Simulation summary

With r²SCAN molecular dynamics, we obtain for the recoil ejection of SiF from the surface of (101)-oriented α-cristobalite SiO2 with surface fluorine at an areal density of 4.9 × 10¹⁴ cm⁻² (kick along the outward normal to the group SiF as a whole, which has 3 Si-O bonds to the surface and whose Si lies 1.45 Å below the highest atom, 1.63 nm² cell at 0 K, one trajectory after a recoil of 24.24 eV) an atomic-sphere magnetic moment of the SiF group at t = 61 fs of 0.00 μ_B, an atomic-sphere magnetic moment of the SiF group at t = 74.42 fs of 0.11 μ_B and an atomic-sphere magnetic moment of the SiF group at t = 89.19 fs of 0.18 μ_B.
Calculations on the recoil ejection of SiF from the surface of p(2×2)-reconstructed Si(100) slab (initially adsorbate-free, tilted dimers) with HF added at an areal density of 3.4 nm⁻² (kick along the outward normal to the group SiF as a whole, which has 3 Si-Si bonds to the surface and whose Si lies 1.51 Å below the highest atom, 1.18 nm² cell at 0 K, one trajectory after a recoil of 8.667 eV) with r²SCAN molecular dynamics yield an atomic-sphere magnetic moment of the SiF group at t = 8.8 fs of 0.00 μ_B, an atomic-sphere magnetic moment of the SiF group at t = 19.3 fs of 0.00 μ_B, an atomic-sphere magnetic moment of the SiF group at t = 29.8 fs of 0.00 μ_B, an atomic-sphere magnetic moment of the SiF group at t = 44.8 fs of 0.00 μ_B, an atomic-sphere magnetic moment of the SiF group at t = 61.3 fs of 0.00 μ_B and an atomic-sphere magnetic moment of the SiF group at t = 79.3 fs of 0.00 μ_B.